First-principles data

Ni₄Li₂O₅ (No. 164) by r2SCAN+U+rVV10 -> largest local moment 1.67 μ_B, magnetisation μ_0M 0.00 T, E(lowest non-FM order) − E(FM) -81 meV per magnetic atom
TaTi₃FeO₁₀ (No. 102) by r2SCAN+U -> G 110 GPa, elastic modulus (E) 285 GPa